First-principles data

tin on the gallium site with added fluorine near the interface of a-Al2O3 on a-InGaZnO4, 0.6 Å deep in a-InGaZnO4, measured from interface 1 by TASK (remark: one site in one model; one charge is only metastable; the passivant doesn't stay bonded at the defect; includes a wider rearrangement of the stack; involves a charge at which the stack's own anions bond to each other; its depth differs with its charge; the same calculation in HSE06 missed its lab check) => thermodynamic transition level ε(+2/0) relative to the valence band maximum of amorphous InGaZnO4 -1.12 eV
C on O's site with added H near the interface of amorphous SiO2 on amorphous InGaZnO4, 2.5 Å into the amorphous InGaZnO4 from interface 2 by HISS (remark: one site in one model; a metastable level in HSE06; includes a wider rearrangement of the stack; its depth differs with its charge; the same calculation in HSE06 missed its lab check) => thermodynamic transition level ε(0/-1) relative to the valence band maximum of amorphous InGaZnO4 2.06 eV
tin on the gallium site with added fluorine near the interface of a-HfO2 on a-InGaZnO4, 1.1 Å deep in a-InGaZnO4, measured from interface 1 by HSE06 (remark: one site in one model; a metastable level; the glass itself may hold the carrier; the passivant doesn't stay bonded at the defect; includes a wider rearrangement of the stack; involves a charge at which the stack's own anions bond to each other; this method missed its lab check) => thermodynamic transition level ε(+2/+1) relative to the valence band maximum of amorphous InGaZnO4 1.82 eV